Calculated properties

trigonal PaTaVO6 [P-31c] by r2SCAN+U shifted to the HSE06 gap → calculated E_onset − E_g 0.03 eV, E_onset (direct absorption, α = 10/μm) 2.87 eV, direct contribution to the absorption coefficient at 589 nm 0.00 per μm, theoretical maximum power conversion efficiency of a 0.5 μm thick solar cell from direct absorption 10.6 %
orthorhombic TiNbGaAl [Pmmm] by r²SCAN → electric field gradient (EFG) V_zz at titanium nuclei 3.52 ×10²¹ V/m², EFG asymmetry (Ti) 0.50, absolute value of the nuclear quadrupole coupling constant of titanium 21.0 MHz, highest Ti NQR frequency 4.38 MHz, electric field gradient (EFG) V_zz at niobium nuclei 4.36 ×10²¹ V/m², EFG asymmetry (Nb) 0.89
cubic U4Ru7As6 [Im-3m] by r²SCAN → density of states at the Fermi level 0.45 per eV per atom
tetragonal K3Mn2Br2F5 [I4/mmm] by r2SCAN+U → energy separation to the next valence band of the same spin 0.00 eV
tetragonal Ag4Sn [I4/m] by r²SCAN → density of states at the Fermi level 0.26 per eV per atom
orthorhombic Y2Ni3Sn5 [Cmc21] by r²SCAN → mean Bader charge on yttrium atoms 1.61 e, mean Bader charge on nickel atoms -0.70 e, mean Bader charge on tin atoms -0.22 e
Hf3Ag [Pm-3n] by r²SCAN → interband contribution to ε_2 at 0.5 eV 56, interband contribution to ε_2 at 0.75 eV 39, interband contribution to ε_2 at 1 eV 38, interband contribution to ε_2 at 1.25 eV 35, interband contribution to ε_2 at 1.5 eV 41, interband contribution to ε_2 at 2 eV 26
NbFe4Ga [F-43m] by r²SCAN → unscreened intraband plasma energy 2.85 eV, energy of the lowest-lying plasmon 16.80 eV, solar absorptance α_s (opaque) 40 %, visible light transmittance of a 10 nm film 18 %, average interband dielectric loss factor ε″ over the 800–2500 nm band 46
monoclinic Na3Tm2BiS6 [C2/m] by r²SCAN (remark: 4f levels left out) → calculated band gap 3.2 eV
tetragonal CrNi6Cu [P4/mmm] by r²SCAN → density of states at the Fermi level 0.90 per eV per atom
rhombohedral Rb3Pu3SnSe8 [R-3m] by r2SCAN+rVV10 → Pu atomic magnetic moment μ(Pu) 4.74 Bohr magnetons, Sn atomic magnetic moment μ(Sn) 0.03 Bohr magnetons
monoclinic Ca2V2O7(O2) [C2/c] by r²SCAN → net magnetization 0.0 μ_B/atom
orthorhombic zinc metastannate (ZnSnO3) [Pnma] by r²SCAN → mean Zn Bader volume 9.5 Å^3, mean Sn Bader volume 9.7 Å^3, mean O Bader volume 11.9 Å^3
tetragonal La2FePtN [P4/mmm] by r²SCAN → mean La Bader volume 20.9 Å^3, mean Fe Bader volume 16.1 Å^3, mean Pt Bader volume 30.7 Å^3, mean N Bader volume 12.5 Å^3
cubic cesium dodecachlorododecaborate (Cs2B12Cl12) [Fm-3] by r2SCAN+rVV10 shifted to the HSE06 gap → long-wavelength refractive index 1.69, optical permittivity ε_opt 2.85, refractive index at a wavelength of 589 nm 1.71, ν_d 42, E_onset (direct absorption, α = 1/μm) 5.16 eV, calculated E_onset − E_g 0.39 eV
Ta2Co3Au2 [R-3m] by r²SCAN → tantalum 5d density of states at the Fermi energy per eV per tantalum atom 0.49, cobalt 3d density of states at the Fermi energy per eV per cobalt atom 0.45, gold 5d density of states at the Fermi energy per eV per gold atom 0.10